At the r2SCAN + spin-orbit coupling level, Al8SiO14 [Pmc21, no. 26] shows a valence-band spin splitting of 1 meV and a spin-orbit-induced spin splitting in the conduction band of 0.00 meV.
According to r²SCAN, PdRh3B2 [C2/m, no. 12] has an unscreened plasma frequency of 3.86 eV, a √⟨v_F²⟩ of 3.42 ×10⁵ m/s, a ρλ of 12.3 ×10⁻¹⁶ Ω m², a plasma frequency along the direction where it is lowest of 3.49 eV, a maximum Drude plasma frequency of 4.18 eV and a ρλ along the most favorable axis of 11.0 ×10⁻¹⁶ Ω m².
At the r²SCAN level, InB3O6 [Ibam, no. 72] shows a mean atomic volume of 9.2 A^3/atom.
At the r2SCAN+rVV10 level, K2NaGaAs2 [Ibam] shows an average volume of potassium atoms by Bader partitioning of 23.7 Å^3, an average volume of sodium atoms by Bader partitioning of 9.8 Å^3, an average volume of gallium atoms by Bader partitioning of 16.7 Å^3 and an average volume of arsenic atoms by Bader partitioning of 43.3 Å^3.
At the r²SCAN level, Fe3Mn3MgP4 [P-6m2, no. 187] shows an absorption cross section per unit volume of a small sphere in water from 400 to 700 nm of 13 μm²/μm³ and an absorption cross section per unit volume of a small sphere in water from 700 to 1350 nm of 4.6 μm²/μm³.
At the r2SCAN shifted to the HSE06 gap level, EuIrAgH6 [F-43m] shows a direct-transition absorption coefficient α(589 nm) of 14 per μm and a limiting efficiency of a 0.5-micrometre-thick solar cell based on the direct absorption spectrum of 28.2 %.
According to r²SCAN, GaNi6Te2 [I4mm, no. 107] has a first-neighbor distance r(Ni–Ga) of 2.47 Å, a first-neighbor distance r(Ni–Te) of 2.47 Å and a smallest nickel–nickel separation d_min of 2.48 Å.
According to r²SCAN, Ru2Y2Ge [C2/c, no. 15] has a Ge 4p electron count per atom (filled states) of 2.9 and an occupied Ge 4p band center relative to the Fermi level of -3.24 eV.